threefold-coordinated As with a dangling bond (bonded to one Al, one Ga and one In) near the interface of Al₂O₃ on As-terminated (001) In₀.₅Ga₀.₅As, 0.8 Å into the In0.5Ga0.5As from interface 2, the lower As-terminated (001) face of In0.5Ga0.5As against Al2O3; HSE (remark: one site in one model; one charge is only metastable; the defect moves or rebonds away from this site; the carrier is trapped on other atoms nearby; this method failed its lab check on Si and SiC; includes rebonding); ε_vert(0→+1) − E_VBM(In₀.₅Ga₀.₅As) -0.09 eV; mass-weighted distortion ΔQ (+1/0) 6.3 amu^½ Å